Mo2GaC MAX phase (space group P63/mmc), Zn substituting for Ga, 1 in 8 | LDA | electronic DOS in a window of about ±0.4 eV centered on the Fermi energy: 0.581 states/eV per atom
triclinic ordered Cs0.5Rb0.5Hg (space group P-1, #2) | r²SCAN+SOC | calculated bandgap: 0.00 eV
(110)-oriented tetragonal PtAg surface (space group P4/nmm, #129), 5.9 Å thick | EAM (force field) | γ_surf: 1.58 J/m2
Ta4ZnC2P (space group P-6m2) | optB88-vdW | electronic DOS in a window of about ±0.4 eV centered on the Fermi energy: 0.314 states/eV per atom
(001)-oriented tetragonal ordered Sr0.8Ca0.2O surface (space group I4/m, #87), 5.1 Å thick | r²SCAN+D3(BJ) | ionization energy: 3.59 eV
ScAu8Ag2 (space group C2/m), (100) surface, 7.1 Å film | HSE06 (remark: doubtful) | electronic DOS in a window of about ±0.2 eV centered on the Fermi energy: 0.295 states/eV per atom
tetragonal Pd7SnGe2 (space group I4/mmm, #139) | r2SCAN | a: 4.030 Å | unit-cell parameter c: 19.95 Å | mass density: 10.34 g/cm^3 | nearest-neighbor distance averaged over all atoms: 2.565 Å | minimum nearest-neighbour distance: 2.484 Å
BaSr4Zn (space group P4/mmm), In substituting for Zn, 1 in 4 | MACE-MPA-0 (machine-learned potential) | substitution energy: -0.55 eV
Sr2Bi2O5 (space group Pnma) | HSEsol | calculated widest band gap in the vicinity of the Fermi level: 3.179 eV | calculated highest occupied to lowest unoccupied eigenvalue gap: 3.179 eV
tetragonal Pd4Au3Al (space group I4/mmm, #139), V_Pd×, 32-atom host supercell | r2SCAN | mean radial displacement of the defect's first coordination shell (positive outward): -0.057 Å | largest atomic shift in the host crystal: 0.319 Å
hexagonal HfRh3Ge2 (space group P63/mmc, #194), Rh_i×, 36-atom cell, μ_i = μ_i(pure element) | PET-MAD-S 1.6 (machine-learned potential) | energy of formation: 1.37 eV
TiPtAu (space group I4mm), (110) surface, 4.7 Å film | r2SCAN | electronic DOS in a window of about ±0.2 eV centered on the Fermi energy: 0.767 states/eV per atom